DFT results

compound & symmetry & functional & mean first-shell distance at the As site [Å] \\
\hline
C3H5AuFAs & P21/m & r2SCAN+D3(BJ) & 1.875 \\
C18H10Cl2As2 & P21/c & HSE06+D3 & 1.528 \\